DFT results

PBEsol predicts that Cs2Cu2TiSe4 [P42/mcm] (-2% biaxial strain in the (001) plane) has an εzz (z normal to the (001) plane) of 1.808 %.

PBE gives SnTiBa2O6 [P4/mmm, tetragonal] (-2% biaxial strain in the (001) plane) an εzz (z normal to the (001) plane) of 1.497 %.

LDA predicts that Ca2CuO2Cl2 (calcium copper oxychloride) [I4/mmm, tetragonal] (-1% biaxial strain in the (001) plane) (remark: doubtful) has an εzz (z normal to the (001) plane) of 1.107 %.

PBEsol gives SrPbZr2O6 [I-42m] (-3% biaxial strain in the (001) plane) an εzz (z normal to the (001) plane) of 2.022 %.